Simulation summary

- thermal ALD of ruthenium films on Ru(0001) from the diene complex Ru(dmbd)(CO)3 with N2O as the second reactant, doses: 10 Pa for 2 s then 100 Pa for 10 s, with 5 s purges, dmbd: 2,3-dimethylbutadiene: a mean-field microkinetic model on r²SCAN+rVV10//rev-vdW-DF2 (worse than guessing on published processes) (remark: this model missed its lab check; the model has no sink for the precursor's carbon, so any that stays limits growth; no growth of Ru, with solid C favoured; that may be false, as this functional puts deposition too far uphill; not yet steady) net Ru GPC at 100 °C 0.00 atoms/nm²